formula, system, method, remark, "electronic adsorption energy ΔE_ads, exothermic negative [eV]"
"MoO2Cl2 adsorbed on Ge(111), with one H on each top Ge atom", "coverage 0.80 per nm², intact", HSE06-D3//r2SCAN+rVV10, not checked against measurements, -0.52